First-principles data

Q: What does r2SCAN meta-GGA give for a Ga atom (bonded to 4 O; 3.41 Å from the defect) at an O vacancy holding one H (charge -1; as H on metal; the missing O was bonded to 3 Ga; nearest metals Ga at 1.6 Å, Ga at 1.8 Å, Ga at 2.1 Å, Ga at 3.4 Å and Ga at 3.6 Å) in a-In–Ga–Zn–O with cation ratio In:Ga:Zn = 1:3:2 (remark: such values missed their lab check; a learned potential made the glass; metals trap two of the electrons, and in HSE06 such forms are almost never as stable as charge +1)?
A: The ⁷¹Ga QCC (C_Q) is 32.3 MHz and the quadrupolar asymmetry parameter ηQ is 0.29.

Q: What does HSE06 on r²SCAN geometries give for a Ga atom (bonded to 5 O at 1.83 to 2.08 Å) in amorphous InGaZnO4 (defect-free, quenched sample 4) (remark: such values missed their lab check; a learned potential made the glass)?
A: The ⁷¹Ga QCC (C_Q) is 15.9 MHz.

Q: What does LAK on r²SCAN geometries give for a Ga atom (bonded to 4 O; 3.73 Å from the defect) at an O vacancy holding two H (charge 0; as two H on metals; the missing O was bonded to 3 Ga; nearest metals Ga at 1.8 Å, Ga at 1.8 Å, Ga at 2.5 Å, Ga at 3.1 Å and Ga at 3.5 Å) in non-crystalline Ga2O3 (remark: such values missed their lab check; a learned potential made the glass)?
A: The ⁷¹Ga QCC (C_Q) is 31.8 MHz.

Q: What does HSE06 on r²SCAN geometries give for a Ga atom (bonded to 4 O; 3.71 Å from the defect) at interstitial H (charge -1; as H on metal; nearest metals Zn at 1.5 Å, In at 2.0 Å, In at 3.3 Å, Zn at 3.6 Å and In at 3.7 Å) in a-In–Ga–Zn–O with cation ratio In:Ga:Zn = 1:1:2 (remark: such values missed their lab check; a learned potential made the glass; usually not the lowest form at this charge; includes a lasting rearrangement of the glass)?
A: The ⁷¹Ga QCC (C_Q) is 12.3 MHz.